Computed values

* cubic Cu3Ac3Sb4 [I-43d]: r²SCAN+rVV10 mass density 8.76 g/cm³, energy relative to competing phases 10 meV atom⁻¹, cohesive energy per atom 4.42 eV per atom
* LaCo2Cu3 [P6/mmm]: DFT (PBE) maximum local magnetic moment 1.07 μ_B, μ_0M 0.24 T, Fermi-level spin polarization magnitude 68 %, ferromagnetic stabilization energy relative to the lowest competing magnetic order 11 meV per magnetic atom
* orthorhombic HF [Cmcm]: r²SCAN+rVV10 magnetic moment 0.00 μB/atom
* triclinic LaTiB2O6 [P-1]: DFT (r2SCAN) volume 11.5 A^3/atom
* monoclinic HfBr2F [C2/m]: r²SCAN+rVV10 mass density 6.00 g/cm³, energy relative to competing phases 22 meV atom⁻¹, cohesive energy per atom 4.90 eV per atom
* GaGe2As [R3m]: r²SCAN+rVV10 mass density 5.32 g/cm³, energy relative to competing phases 39 meV atom⁻¹, cohesive energy per atom 3.73 eV per atom
* cubic FeN [Pm-3m]: DFT (r2SCAN) maximum local magnetic moment 2.25 μ_B, μ_0M 1.33 T, Fermi-level spin polarization magnitude 26 %, ferromagnetic stabilization energy relative to the lowest competing magnetic order 68 meV per magnetic atom
* orthorhombic KTcO5P [Pnma]: DFT (r2SCAN) maximum local magnetic moment 1.29 μ_B, μ_0M 0.00 T, ferromagnetic stabilization energy relative to the lowest competing magnetic order -418 meV per magnetic atom
* triclinic Be3RbH7 [P1]: r²SCAN+rVV10 volume 10.5 A^3/atom
* orthorhombic GaZnCsF6 [Imma]: DFT (PBE) E_form -2.62 eV per atom
* monoclinic Cr2Fe4O9 [Cm]: r²SCAN+U calculated E_g (direct) 1.67 eV
* ThPtGe [P63/mmc]: DFT (r2SCAN) mass density 12.67 g/cm³, cohesive energy per atom 6.36 eV per atom, density of states at the Fermi energy 0.287 per eV per atom